Computed values

We ran TPSS on cubic ordered TiRhAs₀.₂₅P₀.₇₅ (No. 215) and found that its electron effective mass is 0.59 m₀.
We ran DFT-LDA on Al3Ga5C6 (Pm) and found that its electron effective mass is 0.24 m₀.